Computed values

compound & system & theory & remark & d(H–H) in the adsorbate [Å] \\
\hline
H$_{2}$ on NH-precovered Ir(111) (7.8 NH/nm²) & lateral cell area: 1.03 nm² & rev-vdW-DF2 & the layer rearranges into a lower form than its reference & 0.76 \\